Computed values

- OH-terminated α-cristobalite SiO2(101) bearing 4.9 single Si–OH groups per square nanometer, Sb atom (in ClHSSb; bonded to Cl and S, and to O of the surface) of the adsorbed product of the step O-SbCl2* + H2S → O-SbCl(SH)* + HCl (earlier: SbCl3 binds at O-H and loses Cl as HCl), adsorbed at a surface density of 0.61 × 10¹⁴ per cm²: r2SCAN on r2SCAN+rVV10 geometries (remark: the product may have lower forms) Sb Bader charge (ground state) 1.64 e
- NbC (space group Fm-3m, no. 225), vacancy-mediated Sb diffusion, substituting for C, as a complex with a vacant C site: r²SCAN net Bader charge of the Sb atom in the transition state -0.22 e, μ(Sb) at the transition state 0 μB, relaxation volume at the saddle point 24.8 Å^3, d_min(Sb-C) at the TS 2.10 Å, d_min(Sb-Nb) at the TS 2.53 Å
- TiSi (space group Pnma, no. 62), Sb atom occupying a Si lattice site (Sb_Si): r²SCAN q_Bader(Sb) -1.16 e, μ(Sb) 0 μB, relaxation volume ΔV_rel 10.5 Å^3, closest Sb-Si contact 2.59 Å, closest Sb-Ti contact 2.62 Å